Calculated properties

With r2SCAN meta-GGA, we obtain for Ni2Pt3 [#2] a shear modulus G of 84 GPa and a Young's modulus of elasticity of 225 GPa.

Calculations on Ag3CdO4 [#223] with r2SCAN meta-GGA yield a shear modulus G of 15 GPa and a Young's modulus of elasticity of 43 GPa.

Calculations on Zr2Fe3Ni [#215] with r2SCAN meta-GGA yield a shear modulus G of 75 GPa and a Young's modulus of elasticity of 190 GPa.

With r2SCAN+rVV10, we obtain for trilithium vanadate [#121] a shear modulus G of 39 GPa and a Young's modulus of elasticity of 100 GPa.

Calculations on K2MgSiO4 [#29] with r2SCAN meta-GGA yield a shear modulus G of 33 GPa and a Young's modulus of elasticity of 85 GPa.

With r2SCAN meta-GGA, we obtain for WAl4 [Cm] a shear modulus G of 84 GPa and a Young's modulus of elasticity of 207 GPa.

Calculations on Hf4Ti10N15 [#85] with r2SCAN meta-GGA yield a shear modulus G of 173 GPa and a Young's modulus of elasticity of 423 GPa.

With r2SCAN meta-GGA, we obtain for GeNb6O16 [#2] a shear modulus G of 61 GPa and a Young's modulus of elasticity of 156 GPa.